Simulation summary

Task: estimate the rev-vdW-DF2 result for Ti(CH3C(CH3)O) adsorbed on Si/Ti-terminated C54-TiSi2(131) (axes a < b < c).
Answer: C–O bond length in the adsorbate 1.42 Å